DFT results

compound	system	functional	remark	mean Bader charge of La [e]	mean Bader charge of Zr [e]	mean Bader charge of W [e]	mean Bader charge of O [e]
P42/nmc tetragonal ZrO₂ containing 12.5% lanthanum and 6.25% tungsten on the metal sites	fully relaxed Zr₂₆La₄W₂O₆₄ supercell, one special quasi-random structure	r2SCAN+rVV10	the tetragonal cell is distorted, and is tetragonal only on average	2.16	2.69	3.13	-1.33